Simulation summary

According to DFT-PBEsol, the (0001) surface of MgNi3 (space group P63/mmc) (4.1 Å film) has a work function Φ of 4.22 eV. According to DFT-r2SCAN, CrPt6In (space group P4/mmm) has a density of states N(E) averaged over approximately E_F ± 0.4 eV of 0.884 states/eV per atom, a spin polarisation in the vicinity of the Fermi level of 38.25 % and a maximum local spin moment of 3.098 μB. At the DFT-HSE06 level, the (100) facet of ytterbium copper silicide YbCu₂Si₂ (space group I4/mmm) (7.8 Å film) (remark: doubtful: it includes the strain energy of another functional's geometry) shows a surface energy of 1.41 J m⁻². According to DFT-r2SCAN, Ti5Ge3N (space group P63/mcm) has a density of states N(E) averaged over approximately E_F ± 0.4 eV of 0.546 states/eV per atom. According to PET-MAD-S 1.6 (machine-learned potential), the scandium zinc nitride Sc₂ZnN (space group Cmcm) has a volume per atom of 15.0 A^3/atom. According to MACE-MPA-0 (machine-learned potential), the V(B)[0] defect (site 2 of 3) in Al₂B₅N₇ (space group Cm) (42-atom cell, from the pure elements) (remark: doubtful: it includes the strain energy of another functional's geometry) has a formation energy E_f of 6.39 eV. At the MS2 level, Mg₂Hg₂Pb₃GeAs₈ (space group C2) (remark: doubtful: it includes the strain energy of another functional's geometry) shows a MgHgPb₂As₄–MgHgGe₂As₄ mixing energy (I-4 endmembers as reference) of 8.109 meV per atom. At the HSE03 level, the V(La)[0] defect in lanthanum gold germanide LaAu₂Ge₂ (space group I4/mmm) (25-atom cell) shows a density of states N(E) averaged over approximately E_F ± 0.4 eV of 0.282 states/eV per atom. According to MACE-MPA-0 (machine-learned potential), the (110) facet of Ti₂TaMn intermetallic (space group P4/mmm) (8.4 Å film) has a surface energy of 1.95 J m⁻². At the r2SCAN+rVV10 level, the V(O)[0] defect (site 2 of 3) in KCrC₄H₄O₁₀ (space group C2/m) (40-atom cell, from the pure elements) (remark: doubtful: it includes the strain energy of another functional's geometry) shows a formation energy E_f of 4.61 eV. At the DFT-HSE06 level, the (110) facet of Mn₂Fe₃Pt₂Ni₃ intermetallic (space group P4mm) (7.3 Å film) (remark: not the ground state) shows a work function Φ of 4.38 eV. According to DFT-r2SCAN, the C(N) defect (site 1 of 8) in scandium indium aluminum nitride ScInAl₂N₄ (space group P3m1) (1 in 32) has a substitution energy of 3.67 eV.